First-principles data

r²SCAN molecular dynamics predicts that the recoil ejection of Hf from the surface of hydroxylated monoclinic HfO<sub>2</sub>(-111) (2.3 terminal and 2.3 bridging OH per nm²) with OH replaced by F at 3.1 per nm² (kick along the outward normal to the Hf atom, which has 6 Hf-O and 1 Hf-F bonds to the surface and lies 2.01 Å below the highest atom, 1.31 nm² cell at 0 K, one trajectory after a recoil of 24.01 eV, the departing fragment being the kicked atoms with any ligands that hung on them, less any that have broken away) has a surface-ward force on the departing fragment at 124.3 fs of 1.70 eV/Å, a surface-ward force on the departing fragment at 163.87 fs of -5.43 eV/Å, a surface-ward force on the departing fragment at 193.87 fs of -0.68 eV/Å and a surface-ward force on the departing fragment at 225.98 fs of 4.56 eV/Å. r²SCAN+rVV10 predicts that monolayer Pb<sub>2</sub>STe in the SnS structure, Pb and S on top, Pb and Te at the bottom (polar initial guess, then relaxed) (remark: not checked against measurements; another form is lower than the polar one) has an effective charge per metal atom averaged over the polar displacement of 4.0 e. DFT (r2SCAN) gives a W–Sc defect pair (WHf–ScHf) in ordered Hf<sub>0.5</sub>Zr<sub>0.5</sub>O<sub>2</sub> in Pc, No. 7 (alloy with ordered site occupancies, energetically preferred defect structure taken separately for each charge) (remark: not checked against measurements) a ΔV<sub>rel</sub> (q = -1, E<sub>F</sub> = E<sub>V</sub>) of -1.5 Å3 and a V<sub>rel</sub> (q = -1, E<sub>F</sub> = CBM) of -3.6 Å3. RPBE//r²SCAN+rVV10 predicts that the ligand transfer F* + AlCl3 → Cl* + AlFCl2, which hands Cl to a top In atom (originally bonded to 6 F) on InF<sub>3</sub>(01-12) surface (A = 1.17 nm² per surface cell) (remark: r2SCAN+rVV10 missed its lab check on barriers; a higher saddle may lie on the way; a lower path may exist; a more strongly bound state lies off this path) has an E<sub>a</sub>,overall (largest rise from any state to a later one, incl. desorption) of 0.68 eV. RPBE on r²SCAN geometries gives interstitial Au (Au<sub>i</sub>) diffusion in ZrSi<sub>2</sub> in Cmcm, No. 63 (c < a < b setting) (remark: not checked against measurements) a migration energy along [100] of 1.44 eV, a migration energy in the (010) plane of 1.60 eV, an upper bound on the 3D migration barrier of 3.56 eV and a dissolution energy of Au at the rate-limiting saddle point (reference: bulk gold) of 3.42 eV. ωB97X-D3(BJ) predicts that the gas-phase conversion of NbF<sub>2</sub>I<sub>3</sub> to NbFI<sub>4</sub> via protonolysis by HI with release of HF has an activation entropy ΔS‡ at 298 K and 1 bar for the singlet pathway from isolated reactants of -144.3 J/(mol K) and a zero-point energy of the singlet transition state relative to the separated reactants of -0.5 kJ mol⁻¹. ωB97X-D3(BJ) predicts that the reactant-side minimum of Rh(acac)(CO) + HF = RhH(acac)F(CO), a gas-phase oxidative addition (singlet; acac: acetylacetonate) has a ΔS(298 K, 1 bar) relative to separated reactants of -137.2 J/(mol K) and a Hirshfeld charge of the first reactant fragment of -0.06 e. r²SCAN+rVV10 predicts that planar-constrained hexagonal h-AlN with 8.33% of the cations replaced by Y (epitaxially strained to the (0001) plane of the wurtzite phase at +1% biaxial strain, single Al<sub>44</sub>Y<sub>4</sub>N<sub>48</sub> SQS) (remark: not checked against measurements) has a relative energy (wurtzite film = 0) of 336.8 meV per formula unit. r²SCAN+rVV10 with HSE06 band edges predicts that Co at the Bi position (CoBi) in rhombohedral Bi<sub>2</sub>Te<sub>3</sub> in R-3m, No. 166 (chemical potentials referenced to the elemental phases) (remark: not checked against measurements) has a formation energy with the Fermi level at midgap of 1.38 eV and a stable charge state q at midgap E<sub>F</sub> of -1 e. HSE06 on r²SCAN geometries predicts that an In atom (bonded to 5 O; 2.68 Å from the defect) at interstitial H (charge +1; as a hydroxyl; nearest metals Zn at 2.4 Å, In at 2.7 Å, In at 2.8 Å, Zn at 2.9 Å and Ga at 3.2 Å) in non-crystalline In–Ga–Zn oxide with [In]:[Ga]:[Zn] = 1:4:1 (remark: such values missed their lab check, which had only other elements; a learned potential made the glass) has a ¹¹⁵In C_Q of 293 MHz. r²SCAN+rVV10//rev-vdW-DF2 gives Rh(EtCp)(chd) adsorbed on Rh(100) (chd: 1,3-cyclohexadiene) (remark: the same calculation in rev-vdW-DF2 missed its lab check) an E<sub>ads</sub> (negative if bound) of -2.33 eV and a formation energy with Rh(s), CH<sub>4</sub>(g) and H<sub>2</sub>(g) as reference states of 13.06 eV. hybrid DFT (HSE06) gives a Si vacancy near the interface of a HfO<sub>2</sub>/SiO<sub>2</sub> bilayer on Si<sub>0.75</sub>Ge<sub>0.25</sub>(001) strained to match Si (3.1 Å deep in Si<sub>0.75</sub>Ge<sub>0.25</sub>, measured from interface 4 (lower (001) face of Si<sub>0.75</sub>Ge<sub>0.25</sub> against SiO<sub>2</sub>), 2 Ge + 2 Si neighbours) (remark: one site in one model) a spin-only total magnetic moment of the supercell, charge state +1 of 1 μB, a d(Ge–Ge), shortest across the vacancy in the +1 charge state of 2.93 Å and a peak single-atom spin from Hirshfeld population analysis, on Si, in the +1 charge state of 0.51 μB. rev-vdW-DF2 predicts that an ordered monolayer of the phosphonic acid C18H39O3P (R-PO(OH)2 → RPO3H* + ½ H2, R = octadecyl) on pristine (111) facet of Ni (3.21 molecules per square nanometre, with 1 in the computational cell) (remark: not checked against measurements) has an energy of reaction per attached molecule starting from the unfunctionalised substrate and the gas (negative if downhill) of -2.90 eV, a grafting energy per unit area from the vapour onto the ungrafted surface (negative = favourable) of -9.3 eV/nm² and a substrate workfunction (WF) before SAM deposition of 5.39 eV. DFT (r2SCAN) gives a Ga atom (bonded to 4 O; 3.07 Å from the defect) at an O vacancy (charge 0; the missing O was bonded to 3 Ga; nearest metals Ga at 1.7 Å, Ga at 1.7 Å, Ga at 2.1 Å, Ga at 3.1 Å and Ga at 3.2 Å) in amorphous Ga<sub>2</sub>O<sub>3</sub> (remark: not checked against measurements; a learned potential made the glass; with the core hole its sign may differ) a Ga 1s BE shift (initial state only) vs. mean Ga BE of the defect-free film of -0.18 eV and a defect-induced initial-state shift in the Ga 1s binding energy of the same atom of -0.04 eV. PBEsol ΔSCF on r²SCAN geometries gives a F–Si defect pair (F<sub>i</sub>–Si<sub>C</sub>) in 4H-SiC (4H polytype, charge +1, on the C site with 4 Si at 1.89 Å, atom: F with 2 Si at 1.64 to 1.67 Å, part of the defect) (remark: such values missed their lab check, which had only other elements) a F 1s XPS chemical shift vs. F on the C site (q = +1) of 0.45 eV. RPBE predicts that an Au monomer on Mo(211) (remark: the same calculation in r2SCAN+rVV10 missed its lab check on barriers) has an adatom migration barrier for hopping in the most favourable direction of 0.190 eV. r²SCAN+rVV10 predicts that two-layer MgBr<sub>2</sub> in parallel orientation (bottom layer AbC, top layer BcA) (stacking order: bottom → top, anions: uppercase) (remark: not checked against measurements) has a VB edge position at Γ relative to E<sub>vac</sub> on the upper side of -7.721 eV, a wavefunction weight on layer 1 from the bottom at the valence band edge E<sub>v</sub> of 50 % and a wavefunction weight on layer 2 from the bottom at the valence band edge E<sub>v</sub> of 50 %. DLPNO-CCSD(T)/CBS//B3LYP-D4 plus ωB97M-V/SMD solvation gives the aqueous reaction with reactants H<sub>2</sub>O<sub>2</sub> and Si(OH)<sub>3</sub>(OGeF<sub>3</sub>) and products GeF<sub>3</sub>(OOH) and Si(OH)<sub>4</sub> (non-ionized species at 1 mol·L⁻¹ in pure water, solvent not modeled explicitly) (remark: checked against only a few measurements) a ΔG of reaction (25 °C) of 25.0 kJ mol⁻¹. ωB97M-V//ωB97X-D3(BJ) gives the gas-phase ligand exchange Cu(dmap)2 + Zn(C2H5)2 → Cu(C2H5)(dmap) + Zn(C2H5)(dmap) (dmap: 1-dimethylamino-2-propoxide) (remark: not checked against measurements; the saddle lies below the separated products) a Δ‡H at 298 K (doublet PES, referenced to separated reactants) of -22.0 kJ mol⁻¹. DD-PBE0 on HSE06 geometries predicts that F on O's site next to interstitial F in monoclinic ZrO2 in P21/c (charge +1, spin 1/2, on the O site with 3 Zr at a mean 2.09 Å, about C1 symmetry, nucleus: Zr with 7 O at 2.06 to 2.32 Å and 1 F at 2.18 Å, 2.24 Å from the atom with the most spin) (remark: the isotropic part lacks core polarization) has a ⁹¹Zr anisotropic hyperfine coupling constant b (A∥ = a + 2b) of -1.31 MHz. DFT (r2SCAN) predicts that a Ga atom (bonded to 4 O; to 5 O without the defect; 3.94 Å from the defect) at an O vacancy holding one H (charge +1; as H on metal; the missing O was bonded to 1 In and 2 Ga; nearest metals Ga at 1.7 Å, In at 2.2 Å, Ga at 2.8 Å, Ga at 3.0 Å and Ga at 3.3 Å) in indium gallium oxide (amorphous, 1 In per 5 Ga) (remark: such values missed their lab check; a learned potential made the glass; includes a lasting rearrangement of the glass) has a C_Q(⁷¹Ga) of 19.7 MHz and a η (EFG) of 0.82. binary-encounter-Bethe (BEB) theory on G0W0 levels//ωB97X-D3(BJ) gives gaseous RuOF4 (name: tetrafluorooxoruthenium) (remark: not checked against measurements) a Maxwell-averaged electron ionisation rate coefficient ⟨σv⟩ at T<sub>e</sub> = 2 eV of 3.5e-17 m³/s, a Maxwell-averaged electron ionisation rate coefficient ⟨σv⟩ at T<sub>e</sub> = 3 eV of 5.4e-16 m³/s, a Maxwell-averaged electron ionisation rate coefficient ⟨σv⟩ at T<sub>e</sub> = 5 eV of 5.8e-15 m³/s and a Maxwell-averaged electron ionisation rate coefficient ⟨σv⟩ at T<sub>e</sub> = 10 eV of 4.5e-14 m³/s. DFT (r2SCAN) predicts that an unsupported (110) film with a thickness of 3.99 nm, made of Nb in Im-3m, No. 229 (17-atomic-layer-thick film) (remark: not checked against measurements) has an E − E<sub>bulk</sub> per atom at 0 K of 0.126 eV per atom and a (E − E<sub>bulk</sub>)/A at 0 K (A the nominal surface area) of 2.19 J/m2. hybrid DFT (HSE06) predicts that W substituting for Si near the interface of SiO<sub>2</sub> on Si<sub>3</sub>N<sub>4</sub> (d = 1.2 Å from interface 2 into a-SiO<sub>2</sub>, first shell 1 N / 3 O) (remark: one site in one model; a metastable level; includes a wider rearrangement of the stack; not converged with the cell's size; this method missed its lab check) has a -1/-2 trap level above the valence band edge of amorphous Si<sub>3</sub>N<sub>4</sub> of 3.44 eV, a conduction band minimum of amorphous Si<sub>3</sub>N<sub>4</sub> minus the (-1/-2) charge transition level of 1.00 eV, a -1/-2 trap level above the valence band edge of amorphous SiO<sub>2</sub> of 5.78 eV and a conduction band minimum of amorphous SiO<sub>2</sub> minus the (-1/-2) charge transition level of 1.69 eV.